DFT results

| compound | system | functional | remark | result |
|---|---|---|---|---|
| amorphous SiOₓ with x = 1.5 (modelled as Si44O66) | reaction Si-O + H2 → Si-H + H-O of one molecule with one Si-O bond, at one 1.63 Å bond picked as typical, with the attacked Si bonded to 3 O and 1 Si, and the leaving O to 2 Si at an angle of 146° to the bond, in the product | r2SCAN+rVV10 | the glass is a bond-switching model | distance of the departing oxygen atom from the attacked silicon atom 2.69 Å; Si–H attack distance (target atom to the attacking atom of the molecule) 1.48 Å; distance between the attacking H of the molecule and the transferred H 3.24 Å; distance of the transferred hydrogen atom from the leaving oxygen atom 0.97 Å |
| CH3C(CH)O_ads on platinum (111) | - | rev-vdW-DF2 | - | net Bader charge of the adsorbate -0.17 e; adsorption-induced work function shift Δφ for a surface area of 1.29 nm² per adsorbate -0.84 eV; largest harmonic frequency of the adsorbed species 3063 1/cm |
| aqueous oxidation of the Si(OH)F-Si back bond at an edge site of an H-capped Si10 cluster modelling silicon (100), by peracetic acid with HF | cluster + 3 explicit waters, 1 mol dm⁻³ etchant as a preassociated complex, competing non-lowest path, multistep oxidation | PBE0-D3(BJ)/SMD//B3LYP-D4 | this method missed its lab check | overall free-energy barrier ΔG‡ (25 °C, largest climb from the reactants or any earlier minimum) 58.7 kJ/mol |
| substitutional N on an O site with added H near the amorphous HfO2/amorphous In2O3 interface | distance from interface 1 into the amorphous In2O3: 2.3 Å | HSE06 | one site in one model; a metastable level; the glass itself may hold the carrier; the passivant doesn't stay bonded at the defect; its depth differs with its charge; this method missed its lab check | thermodynamic charge-state transition energy (+1/0) measured from the valence band top of amorphous In2O3 1.50 eV |
| amorphous In-Zn-O with In:Zn = 1:2 | O atom (bonded to 2 In and 2 Zn; 2.78 Å from the defect) at an O vacancy with two H 4.3 Å away (charge 0; as two H on metals; the missing O was bonded to 4 In; the metals nearest to the vacant site are In at 2.2 Å, In at 2.7 Å, In at 2.7 Å, In at 2.9 Å and Zn at 3.0 Å) | r²SCAN | not checked against measurements; a learned potential made the glass; includes a lasting rearrangement of the glass; with the core hole its sign may differ | O 1s binding energy shift in the initial-state approximation, relative to the O mean in the pristine film 0.39 eV; O 1s binding energy shift in the initial-state approximation, relative to the same atom without the defect 0.02 eV |
| fluorinated α-Al2O3(0001), with 10.2 F per nm² | ligand transfer F* + BCl3 → Cl* + BFCl2, which hands Cl to a top Al atom (originally bonded to 2 O and 2 F; already with 1 Cl in place of as many F), 1.37 nm² cell | r2SCAN+rVV10 | the saddle may be that of another motion; the starting surface has a lower form | ZPE(TS) − ZPE(adsorbed state) 0.00 eV; difference in zero-point vibrational energy between the transition state and the separated reactants 0.02 eV |
| ScBr3* dissociation to ScBr2* and Br* on the Al/Sc-terminated Al3Sc(111) surface at a preadsorbed C2H5 coverage of 5.2 nm⁻² | supercell area of 1.16 nm² | r2SCAN+rVV10//rev-vdW-DF2 | the same calculation in rev-vdW-DF2 missed its lab check on clean surfaces' barriers; the layer rearranges into a higher form than its reference, and a lower one may exist; getting through the layer probably has a higher barrier; it binds differently on the clean surface | change in apparent activation energy relative to the clean surface, both measured from the gas phase 1.86 eV |
| the second transition state in the aqueous cleavage of the Sn-O bond of Sn(OH)2F-OSn(OH)3 (a cluster model of SnO2) by HF | 3 further explicit waters, etchant at 1 mol/L, a path on which the metal first binds the new group; at this point: Sn-O breaks and H transfer | B3LYP-D4/C-PCM | - | interatomic distance r(Sn-O) for the bond to the departing group 3.114 Å; unsigned wavenumber of the imaginary mode 57 1/cm |